Crystal & System & Theory & Remark & C_Q(¹⁷O) [MHz] \\
\hline
amorphous ternary oxide containing indium and zinc in a mole ratio of 5 to 1 & O atom (bonded to 3 In; 2.82 Å from the defect) at two interstitial H from a split H2 (charge 0; as one H on metal and a hydroxyl; the metals nearest to either H are In at 1.8 Å, Zn at 2.3 Å, In at 2.6 Å, In at 2.8 Å and In at 3.2 Å) & LAK on r2SCAN geometries & such values missed their lab check; a learned potential made the glass & 4.38 \\
amorphous In-Ga-Zn oxide (In:Ga:Zn = 2:3:1) & O atom (bonded to 3 Ga; 2.81 Å from the defect) at an O vacancy holding one H (charge +1; as H on metal; the missing O was bonded to 2 In and 2 Ga; nearest metals Ga at 1.9 Å, Ga at 2.2 Å, In at 2.4 Å, In at 2.4 Å and Zn at 3.5 Å) & LAK on r2SCAN geometries & such values missed their lab check; a learned potential made the glass; the sign means little, as η is near 1 & 4.30 \\